First-principles data

G₀W₀@r2SCAN (with r2SCAN's spin-orbit coupling added) predicts that BAsO3 (#33) has a calculated least direct gap by G0W0 with spin-orbit coupling of 8.06 eV and a calculated excess of the least direct gap over the band gap by G0W0 with spin-orbit coupling of 0.01 eV. GW (G₀W₀@r2SCAN) gives BOF (#29) a calculated band gap of 13.37 eV. r2SCAN+D4 predicts that Th2Te5 (#63) has a formation energy of -1.17 eV per atom. HSE06 hybrid DFT gives CsTlCdTe3 (Cc) a calculated band gap of 1.34 eV. r2SCAN meta-GGA predicts that CaY2S3 (C2/m) has a bulk modulus of 86 GPa. r2SCAN meta-GGA predicts that the (221) surface of CoO2 (Pbcn) has a work function of 6.47 eV. r2SCAN meta-GGA predicts that TiTaC2 (#166) has a spin polarisation of the current, negative for the minority spin of 0.00 %, a lowest plasma frequency of any direction of 6.19 eV, a highest plasma frequency of any direction of 6.46 eV, a resistivity times mean free path of 9.7 10⁻¹⁶ Ω m², a resistivity times mean free path, along the best axis of 9.3 10⁻¹⁶ Ω m² and a resistivity times mean free path, along the worst axis of 10.0 10⁻¹⁶ Ω m². r2SCAN+rVV10 gives PbSnGeTe3 (#156) a formation energy of -0.25 eV per atom.